Computed values

We ran PBEsol ΔSCF on r²SCAN+rVV10 geometries on a C atom (in CH3S; bonded to 3 H and S) of reacted MeSH (split into CH3S (on Mo) and H (on Mo)) on Mo(110) with half a monolayer of O adsorbed at three-fold hollows in a (2×1) pattern (surface coverage 0.89 nm⁻²) (remark: its lab check passed, but had no case like this; other products may be lower) and found that its core-level C 1s binding energy (from the Fermi level, calibrated to one measured line) is 284.54 eV. When the gas-phase reaction HfCp2Cl2 + NH3 → HfCpCl2(NH2) + CpH is calculated with r²SCAN-D4//PBE0-D3(BJ) (remark: not checked against measurements), the reaction enthalpy at 298 K is 56.5 kJ/mol. When an O atom (bonded to 3 In; to 4 In without the defect; 2.06 Å from the defect) at interstitial H (charge +1; as a hydroxyl; nearest metals In at 2.5 Å, Zn at 2.6 Å, In at 2.8 Å, In at 2.8 Å and Zn at 2.8 Å) in a-InGaZnO (In:Ga:Zn = 3:1:1) is calculated with HSE06 on r²SCAN geometries (remark: such values missed their lab check; a learned potential made the glass; includes a lasting rearrangement of the glass), the quadrupole coupling C_Q of ¹⁷O is 3.44 MHz. We ran GGA-PBEsol on the band of the O-H stretch of hydrogen-bonded OH2 bonded to Hf (3 modes per cell) on hydroxylated m-HfO₂(1̄11) with 2.3 terminal OH, 2.3 bridging OH and 2.3 adsorbed H₂O per nm² (slab model with a cell area of 1.3 nm²) (remark: not checked against measurements; rough, from few k-points) and found that its infrared intensity (per cell, summed over both in-plane directions) is 7200 km/mol.